Computed values

When the Ti-Cl complex formed by replacing two Cu atoms with one Ti and one Cl in Cu (copper) (Fm-3m, No. 225) (108-site supercell, 4.00 Å apart, on lattice sites 3.57 Å apart, sharing no host neighbours) is calculated with RPBE on rescaled r²SCAN geometries (remark: the same calculation in r2SCAN missed its lab check on indium's pairs in Cu and Ag), the binding energy (positive if they attract) is -0.117 eV.